Simulation summary

- Sc4InN5 [I4/mmm], (110) face, 6.8-Å-thick slab: PBEsol surface energy σ 1.22 J/m^2
- BaS [P63/mmc], (11-20) face, 4.4-Å-thick slab: WC (remark: doubtful: it includes the strain energy of another functional's geometry) surface energy σ 0.55 J/m^2
- beta-Si3N4, (0001) face, 5.8-Å-thick slab: PBEsol+D3(BJ) (remark: doubtful: it includes the strain energy of another functional's geometry) surface energy σ 3.12 J/m^2 [experiment: Si3N4 (phase not stated): mean surface energy = 1.8 J/m² (powder, clean, not oxidised)]
- TaNbN2 [Imm2], (100) face, 8.9-Å-thick slab: PET-MAD-S 1.6 (machine-learned potential) surface energy σ 3.39 J/m^2
- GaTaO4 [Pmc21], (010) face, 5.0-Å-thick slab: SevenNet-0 (machine-learned potential) surface energy σ 0.26 J/m^2
- YSc2N3 [P-3m1], (10-10) face, 5.7-Å-thick slab: PBE surface energy σ 2.85 J/m^2
- 211 MAX phase V2AlC, (10-10) face, 10.0-Å-thick slab: PBEsol surface energy σ 3.39 J/m^2
- CdO [Fm-3m], (001) face, 7.2-Å-thick slab: SevenNet-0 (machine-learned potential) surface energy σ 0.53 J/m^2 [experiment: CdO (Fm-3m): mean surface energy = 0.5 J/m² (rough surface enthalpy from heat of dissolution of powder, heat of solution calorimetry)]
- rock-salt ScSb [Fm-3m], (001) surface, 11.8 Å film: PW91 (remark: doubtful: it includes the strain energy of another functional's geometry) surface energy σ 0.52 J/m^2
- RbO [Immm], (100) face, 4.2-Å-thick slab: PBE surface energy σ 0.34 J/m^2
- α-quartz GeO2 [P3121], (0001) face, 7.6-Å-thick slab: PBEsol surface energy σ 0.85 J/m^2
- Zr3WRu2Si3 [Amm2], (010) face, 11.9-Å-thick slab: PET-OMat-S (machine-learned potential) surface energy σ 2.26 J/m^2
- rock salt NiH, (001) face, 5.6-Å-thick slab: PBEsol (remark: doubtful: it includes the strain energy of another functional's geometry) surface energy σ 1.64 J/m^2
- Sc4AlN5 [Immm], (010) face, 4.4-Å-thick slab: PET-OMat-S+D3(BJ) (machine-learned potential) surface energy σ 1.52 J/m^2
- Li2VAlO4 [Pmmn], (100) face, 6.0-Å-thick slab: PBEsol surface energy σ 0.73 J/m^2
- Pt3Pd2 [R-3m], (10-11) surface, 9.5 Å film: EAM (force field) surface energy σ 2.20 J/m^2